According to r2SCAN+rVV10, Al5CoCu3Ni (110) [P4mm] (film thickness 8.2 Å) (remark: doubtful) has a work function of 4.8 eV.
In the lab, undoped Al5Lu3O12 (garnet, Ia-3d) shows an optical gap of 7.5 eV (Ce3+-activated phosphor host). According to DD-RSH-CAM, yttrium replacing lutetium in Al5Lu3O12 [Ia-3d] (substitution level 1/12) has a computed widest gap near the Fermi level of 8.399 eV and a computed gap between filled and empty levels of 8.399 eV.
In experiments on undoped O4TiZn2 (cubic inverse spinel, Fd-3m), the optical gap is 3.44 eV (direct Tauc plot, phase assigned within multiphase powder, diffuse reflectance Tauc plot). According to PBE0-1/3, gallium replacing zinc (4-fold site) in O4TiZn2 [Imma] (substitution level 1/8) has a computed widest gap near the Fermi level of 2.784 eV and a computed gap between filled and empty levels of 0.000 eV.
At the HSE06 level, a neutral iron vacancy in B4FeNb [P6/mmm] (24-atom simulation cell) shows a density of states within about 0.4 eV of the Fermi level of 0.210 states/eV per atom.
According to HSE06, PtSiZr (10-10) [P63mc] (film thickness 10.9 Å) (remark: doubtful: the cells may differ in a second way, such as a distortion that only some of them made, so their differences needn't come from the stated change) has a density of states within about 0.2 eV of the Fermi level of 0.536 states/eV per atom.
According to PET-OMat-S (machine-learned potential), AgFePd3 [C2/m] has a shear modulus (Hill average) of 41.20 GPa, a Young's modulus (Hill average) of 112.2 GPa, a highest zone-centre vibration of the computed cell of 244.1 cm⁻¹, a Poisson's ratio (Hill average) of 0.362, a longitudinal speed of sound in a polycrystal of 4.254 km/s and a transverse speed of sound in a polycrystal of 1.980 km/s.
According to HSE12, LaSeSn (100) [P4/nmm] (film thickness 12.5 Å) has a computed band gap of 0.0 eV.
At the SCAN+rVV10 level, S4V3 (110) [C2/m] (film thickness 15.3 Å) (remark: not the ground state; doubtful: it includes the strain energy of another functional's geometry) shows a surface energy of 1.0 J/m2.